Q: What does transition-state theory on HSE06-D3(BJ)//r²SCAN+rVV10 give for the reaction [C6H6N]* + MoCl5 → Cl* + [C6H6N]MoCl4* at a full inhibitor layer of aniline (bound by aniline + OH* → C6H6N* + H2O; 2.3 per nm²) on m-ZrO2(-111) hydroxylated with 4.5 bridging OH nm⁻² (in-plane cell area 1.33 nm², pressure of the gas 10 Pa) (remark: not checked against measurements; from a constrained structure, not a true saddle; in the adsorbed product the ligand only bridges to the surface; the product can fall back, so it assumes a further step that takes 1 s; with estimated vibrations)?
A: The log10 of the net rate per site in s⁻¹, ignoring competing reactions (250 °C) is -5.7, the log10 of the net rate per site in s⁻¹, ignoring competing reactions (400 °C) is -4.6 and the log10 of the net rate per site in s⁻¹, ignoring competing reactions (550 °C) is -3.8.

Task: estimate the r²SCAN on HSE06 geometries result for the complex formed by a Si dopant on a Ga site and a Ga monovacancy in β-gallia (space group C2/m, #12) (charge -1, spin 1/2, on the Ga site with 4 O at a mean 1.84 Å and the Ga site with 4 O at a mean 1.84 Å, about Cs symmetry, nucleus: O with 3 Ga at 1.84 to 1.95 Å, 2.47 Å from the atom with the most spin) (remark: this charge is never the stable one; in a test radical the isotropic part was over 25% off the all-electron value).
Answer: isotropic ¹⁷O hyperfine coupling a -9.19 MHz and axial ¹⁷O hyperfine coupling b (A∥ = a + 2b) -9.49 MHz

Q: What does r²SCAN+rVV10 give for the reaction O-H* + HfI4 → O-HfI3* + HI (first ligand exchange) on hydroxylated monoclinic HfO2(-111), with 2.3 terminal OH and 2.3 bridging OH per nm² (1.31 nm² cell)?
A: The length of the new Hf-O bond in the product is 1.95 Å.

Task: estimate the transition-state theory on rev-vdW-DF2//r²SCAN+rVV10 result for the reaction O-H* + Si2H6 → O-SiH2(SiH3)* + H2 (first ligand exchange) on (101) face of α-cristobalite (SiO2) bearing 4.9 single silanols (≡Si–OH) per square nanometre (periodic cell with a 1.63 nm² cross section) (remark: r2SCAN+rVV10 missed its lab check on barriers).
Answer: log10 of the rate constant of crossing the barrier in s⁻¹ (from the adsorbed state, 300 °C) -2.0 and log10 of the rate constant of crossing the barrier in s⁻¹ (from the adsorbed state, 400 °C) -0.1

Q: What does rev-vdW-DF2 give for the reaction Ru(acac)* → Ru(CH3C(O)CHC(CH2)O)* + H* on Ru(10-11) (acac: acetylacetonate) (remark: this method puts whole depositions too far uphill; close to its periodic image, so may depend on the cell's size)?
A: The reaction energy (each species adsorbed separately) is -0.56 eV.

Task: estimate the r²SCAN+rVV10 result for the band of the bend of OH bonded to three In (the higher in wavenumber of 2 such; one mode per cell) at the reacting site after the step O-H* + HfCl4 → O-HfCl3* + HCl on hydroxylated bixbyite-phase In2O3(111) with 3.4 × 10¹⁴ bridging OH per cm² (lateral cell size 1.8 nm²) (remark: not checked against measurements; the product may have lower forms).
Answer: infrared intensity (per cell, field normal to the surface) 0.9 km/mol

Q: What does HSE06 give for Ga on As's site in CuAu-I ordered InGaAs2 (space group P-4m2) (net spin 0 μB at charge 0 and 1 μB at charge -1) (remark: such barriers missed their lab check, and real ones can be far lower)?
A: The classical capture barrier from the configuration-coordinate curves (electron capture at charge 0) is 0.05 eV, the Marcus capture barrier (electron capture at charge 0) is 0.05 eV and the Marcus capture barrier (hole capture at charge -1) is 0.14 eV.

Q: What does r2SCAN give for an O atom (bonded to 1 In, 1 Ga and 1 Zn; 3.51 Å from the defect) at an O vacancy holding one H (charge -1; as H on metal; the missing O was bonded to 2 Ga and 1 Zn; nearest metals Ga at 1.9 Å, Zn at 2.1 Å, Ga at 2.7 Å, Ga at 3.1 Å and Zn at 3.4 Å) in amorphous InGaZnO4 (remark: not checked against measurements; a learned potential made the glass; it may ionize in a larger cell; metals trap two of the electrons, and in HSE06 such forms are almost never as stable as charge +1; without the cell's charged background, about 0.2 eV higher per unit of positive charge; with the core hole its sign may differ)?
A: The initial-state O 1s binding-energy shift (relative to its element's mean in the defect-free film) is 0.00 eV and the initial-state O 1s binding-energy shift (relative to the same atom without the defect) is 0.18 eV.